First-principles data

PBEsol run on L12 Pt₃Ag (space group No. 221), Zr_Ag center, 1/8 substitution finished: substitution energy = -4.48 eV
LDA run on GeBi₄Te₇ (space group No. 164), S_Te center (site 2 of 4), 1/21 substitution finished: computed widest gap near the Fermi level = 0.455 eV, computed gap between filled and empty levels = 0.455 eV [experimental value: undoped GeBi4Te7 (P-3m1): band gap 0.21 eV (electrical resistivity)]